Compound	Symmetry	Case	Method	Remark	Result
K2AgSbO4	I-4	-1% biaxial strain parallel to (001)	PBEsol	without LO-TO splitting	highest optical phonon frequency at Γ 665 1/cm
PtCu3	Pm-3m	+2% uniaxial strain along [110]	BLYP	-	average volume per atom 13.7 Å³/atom
alpha-diplatinum silicide	-	uniaxial [001] strain of +1%	MACE-MPA-0 (machine-learned potential)	doubtful	total energy per atom referenced to zero strain 0.518 meV per atom; stress along the uniaxial loading direction (positive for tension) 1.012 GPa
delafossite PdCoO2	-	-1.6% biaxial strain parallel to (10-10)	PBEsol+DMFT	-	largest persistent d-electron local moment in the paramagnet 0.083 Bohr magnetons; instantaneous d-shell moment (maximum over sites) 1.028 Bohr magnetons; quasiparticle mass enhancement factor m*/m_b 1.216